{"compound": "strontium calcium chloride (Sr2CaCl6)", "space_group": "Immm", "method": "HSE06+D3", "density [g/cm³]": 2.914, "mean distance to the nearest neighbour [Å]": 2.937, "lattice constant a [Å]": 4.875, "lattice constant b [Å]": 6.883, "lattice constant c [Å]": 14.54, "mean distance from the Cl site to its 3 nearest neighbours [Å]": 2.968}
{"compound": "C3N2Sc6", "space_group": "R-3m", "method": "r²SCAN", "density [g/cm³]": 3.292, "mean distance to the nearest neighbour [Å]": 2.112, "lattice constant a [Å]": 3.705, "lattice constant c [Å]": 42.49, "mean distance from the Sc site to its first shell of neighbours [Å]": 2.148}
{"compound": "CaH2", "space_group": "Fm-3m", "system": "-0.5% biaxial strain in the (001) plane", "method": "HSE", "density [g/cm³]": 1.764, "mean distance to the nearest neighbour [Å]": 2.343, "shortest distance from Ca to its first shell of neighbours [Å]": 2.343, "longest distance from Ca to its first shell of neighbours [Å]": 2.343, "strain normal to the (001) plane [%]": 0.186, "experimental value": "unstrained CaH2 (orthorhombic, Pnma): density = 1.9 g/cm³ (calculated from unit cell)"}
{"compound": "W-Os-Ni compound WOs2Ni", "space_group": "P4/mmm", "method": "GGA-PBEsol", "density [g/cm³]": 19.19, "mean distance to the nearest neighbour [Å]": 2.658, "lattice constant a [Å]": 3.816, "lattice constant c [Å]": 3.701, "mean distance from the Os site to its 12 nearest neighbours [Å]": 2.671}